First-principles data

Crystal & Symmetry & Case & Functional & Density of states within about 0.2 eV of the Fermi energy [states/eV per atom] & Elastic strain energy [meV atom⁻¹] & Mean in-plane stress σ$_{∥}$ (positive = tensile) [GPa] \\
\hline
tetragonal Ni$_{2}$Cu$_{2}$Al$_{3}$ & I4mm, tetragonal & ε$_{biax}$ = -1.2% in the (001) plane & HSE & 0.230 & 1.361 & -1.816 \\